Compound  Symmetry  Case  Theory  Remark  Result
wurtzite ZnO  P63mc  Mg on Zn's site next to interstitial H, charge +1, Cs symmetry  r2SCAN  -  d(H–O) at the defect 0.966 Å; H...O separation between the hydrogen of the defect and the closest acceptor it points towards 2.591 Å; ⟨d(Mg–O)⟩ over 4 O neighbors of the defect Mg 1.962 Å; net integrated spin magnetization 0 μ_B
cubic dysprosium sesquioxide  Ia-3  Mg(i) defect  HSE06  this charge state isn't settled  nearest-neighbour Mg–O distance, charge state +2 2.15 Å; nearest-neighbour Mg–O distance, charge state -1 2.07 Å
gas-phase abstraction pathway from ZrF4 + SiH3 to ZrF3 + SiH3F  -  -  r²SCAN-D4//ωB97X-D3(BJ)  the same calculation in ωB97M-V missed its lab check on activation energies; the saddle lies below the separated products  activation enthalpy ΔH‡ at 298 K for the doublet pathway from isolated reactants 28.9 kJ/mol
bare Ru(0001) surface  -  tricarbonyl(1,3-cyclohexadiene)ruthenium adsorbed, A = 1.01 nm² per cell  transition-state theory on rev-vdW-DF2//r²SCAN+rVV10  this method missed its lab check on desorption  Arrhenius E_des for intact molecular desorption at 250 °C 3.57 eV; log10(k_des/s⁻¹) for molecular desorption at 150 °C -21.7; log10(k_des/s⁻¹) for molecular desorption at 250 °C -13.5; log10(k_des/s⁻¹) for molecular desorption at 350 °C -8.0; log10(k_des/s⁻¹) for molecular desorption at 450 °C -4.1
hydroxyl-covered monoclinic HfO2(-111) with OH densities of 2.3 nm⁻² (terminal) and 2.3 nm⁻² (bridging)  -  Hf atom (in H2HfO2; bonded to 2 O, and to 2 O of the surface) of the adsorbed product of the step O-H* + O-Hf(OH)3* → (O)2Hf(OH)2* + H2O (earlier: HfCl4 binds at O-H and loses Cl as HCl, then H2O replaces the grafted group's Cl with OH, releasing HCl (three times)), areal coverage of 0.76 per square nanometer  r²SCAN+rVV10  the product may have lower forms  shortest Hf–O bond length 1.93 Å; maximum Hf–O bond length 2.04 Å; d_min(Hf_ads–O_surf) 1.89 Å; longest adsorbate–surface Hf–O bond 1.93 Å; vertical offset Δz from the highest non-H atom of the pre-adsorption surface 0.8 Å
5-layer stack of MoS2 in AbA CaC AbA CaC AcA stacking  -  site letters run upward through the stack, cations lowercase and anions uppercase  HSE06 on r²SCAN+rVV10 geometries  not checked against measurements  zone-center VBM energy with the top-side vacuum level set to zero -5.729 eV; fraction of the VBM state localized on layer 1 from the bottom 6 %; fraction of the VBM state localized on layer 2 from the bottom 27 %; fraction of the VBM state localized on layer 3 from the bottom 41 %; fraction of the VBM state localized on layer 4 from the bottom 22 %; fraction of the VBM state localized on layer 5 from the bottom 3 %
1,5-cyclooctadiene adsorbed as an adlayer on Ir(211)  -  1.09 nm² cell, cod: 1,5-cyclooctadiene  optB88-vdW//rev-vdW-DF2  not checked against measurements; a forced packing, past saturation  mean adsorption energy (per adsorbate, negative for favorable adsorption) at a surface density of 3.7 nm⁻² -1.64 eV
tetragonal Hf0.5Zr0.5O2 (P42/nmc) whose cation sites are 6.25% Al and 3.12% Ge and whose O sites are 1.56% vacant for charge compensation  -  fully relaxed Zr15Hf14Al2GeO63 supercell, one special quasi-random structure  PBEsol  not checked against measurements; the tetragonal cell is distorted, and is tetragonal only on average  pseudocubic short-axis length 5.042 Å; bpc (apc ≤ bpc ≤ cpc) 5.055 Å; longest edge of the pseudocubic cell 5.179 Å
amorphous 5:1:6 indium-gallium-zinc oxide  -  Zn atom (bonded to 5 O; 3.98 Å from the defect) at an O vacancy (charge +2; the missing O was bonded to 2 In and 2 Zn; nearest metals Zn at 2.3 Å, In at 2.4 Å, Zn at 2.5 Å, In at 2.6 Å and Zn at 3.0 Å)  r2SCAN  not checked against measurements; a learned potential made the glass; without the cell's charged background, about 0.2 eV higher per unit of positive charge; with the core hole its sign may differ  initial-state Zn 1s core-level binding energy shift relative to the Zn average in the defect-free film -0.07 eV; Zn 1s BE shift (initial state only, same atom, defective minus pristine) -0.03 eV
the third transition state in the aqueous cleavage of the Si-N bond of Si(NH2)3-NHSiH3 (a cluster model of silicon nitride) by water (helped by H2PO4⁻)  -  3 further explicit waters, etchant at 1 mol/L, associative path; at this point: H transfer  ωB97M-V/SMD//B3LYP-D4  -  Wiberg bond order between the central Si and the leaving N 0.54; IAO charge on the central Si atom 1.72 e; IAO charge on the leaving N -1.09 e
the gas-phase reaction MoO2(tBu-amd)2 → MoO(tBu-amd)2 + O  -  tBu-amd: N,N'-di-tert-butylacetamidinato  ωB97M-V//PBE0-D3(BJ)  not checked against measurements; the functionals disagree widely  BDE at 298 K 489.9 kJ/mol; ΔG (298 K, 1 bar) 451 kJ/mol; ΔG (500 K, 1 bar) 423 kJ/mol; ΔG (700 K, 1 bar) 394 kJ/mol
Ge(110) covered with hydrogen except at the reacting site  -  band of the bend of H bonded to Ge and Si (the higher in wavenumber of 2 such; one mode per cell) at the reacting site after the step SiH3* → SiH* + H2(g) (at two bonded surface atoms (Ge-SiH3 and Ge-H)), in-plane cell area of 1.4 nm²  r²SCAN+rVV10  the product may have lower forms  harm. freq. 849 cm-1; harmonic wavenumber after deuteration (H → D) 601 cm-1